compound  space group  functional  resistivity–mean free path product along the worst axis [×10⁻¹⁶ Ω m²]
AgBi2PtO6  R3  r2SCAN  33.9
As2PdTi6  P-62m  r2SCAN  29.8